DFT results

Crystal & Space group & System & Method & Remark & Step dipole moment per repeat unit (positive when it reduces the work function) [D] \\
\hline
cubic titanium mononitride & Fm-3m, no. 225 & open step along [11-2] on the N-terminated (111) surface, monolayer-high unreconstructed step from the (7 11 9) vicinal surface, terrace width 13.4 Å, second most stable edge termination in PBEsol for μ midway between the elemental limits, lowest-coordinated edge atom N (CN 2), stoichiometric & RPBE on rescaled PBEsol geometries & such dipoles came out smaller than the few measured ones & 0.786 \\
cubic cobalt metal & Fm-3m, no. 225 & loosely packed step along the [11-2] direction on the (111) facet, non-reconstructed (354) vicinal slab, 1 ML step height, 9.8 Å terrace width & DFT (PBEsol) & such dipoles came out smaller than the few measured ones & 0.464 \\